Simulation summary

Compound	Functional	Remark	Barrier height ΦBn [eV]	Barrier height ΦBp [eV]
Al(100) (Fm-3m) on GeO2(100) (P42/mnm), coincidence cell 2	r2SCAN+rVV10 with HSE06 band edges	this method failed a lab check: a barrier's change between two metals on one substrate	-0.121	3.87
Ag(100) (Fm-3m) on BaGeO3(001) (P212121)	r2SCAN+rVV10 with HSE06 band edges	this method failed a lab check: a barrier's change between two metals on one substrate	1.57	3.94
Pm-3m YB6(110) on Cmc21 K2S3(100)	r2SCAN+rVV10 with HSE06 band edges	this method failed a lab check: a barrier's change between two metals on one substrate	0.283	2.08
Ni2Si(001) (Pnma) on SrHBr(001) (P4/nmm)	r2SCAN+rVV10 with HSE06 band edges	this method failed a lab check: a barrier's change between two metals on one substrate	1.84	2.94
Ni–Ga2AsSb(001) interface	r2SCAN with HSE06 band edges	this method failed a lab check: a barrier's change between two contacts on one III–V crystal; this method failed a lab check: a barrier's change between two nitrides or other such compounds on Si or Ge	0.171	0.241
WSi2(001) (I4/mmm) on Cu2MgSiSe4(010) (Pmn21)	r2SCAN+rVV10 with HSE06 band edges	this method failed a lab check: a barrier's change between two metals on one substrate	0.751	1.37
MgPd(111) (Pm-3m) on SrMoO4(001) (I41/a)	r2SCAN+rVV10 with HSE06 band edges	this method failed a lab check: a barrier's change between two metals on one substrate	0.413	4.77
Al(110) (Fm-3m) on NdGaO3(001) (Pnma)	r2SCAN+rVV10 with HSE06 band edges	this method failed a lab check: a barrier's change between two metals on one substrate; 4f levels left out	2.03	3.64